Calculated properties

DFT (PBEsol) run on LuLi5F8 (space group I-4m2) finished: atomic volume = 9.7 Å3/atom
hybrid DFT (HSE06) run on RuIrAu2 (space group I-4m2) finished: bulk elastic modulus = 249 GPa